Simulation summary

crystal, system, method, remark, IR intensity per cell from the dynamic dipole normal to the surface [km/mol]
low-cristobalite SiO₂(101) (single-silanol coverage: 4.9 nm⁻²), "band of the O-H stretch of weakly hydrogen-bonded OH bonded to Si (the lower in wavenumber of 2 such; one mode per cell) at the reacting site before the step O-H* + Hf(MeCp)2Me(OMe) → O-Hf(MeCp)2(OMe)* + CH4, supercell cross-section 1.6 nm²", r2SCAN+rVV10, not checked against measurements, 18
adsorbate-free Si(100) with tilted dimers in a p(2×2) arrangement, "band of the antisymmetric Si-C stretch of CH3 bonded to Si (mixed with the rock of CH3 bonded to Si; 2 modes per cell) at the reacting site after the step SiMe3(NMe2) → SiMe3* + NMe2*, supercell cross-section 1.2 nm²", rev-vdW-DF2, not checked against measurements; the product may have lower forms, 0.4
amorphous InGaZnO₄ with 6.9 OH/nm², "band of the symmetric C-H stretch of CH3 bonded to Al (one mode per cell) at the reacting site before the step O-AlMe(OiPr)* + H2O → O-Al(OH)(OiPr)* + CH4 (earlier: AlMe2(OiPr) monomer binds at O-H and loses Me as CH4), supercell cross-section 1.2 nm²", r2SCAN+rVV10, "not checked against measurements; one small patch, and a learned potential made the glass", 9.5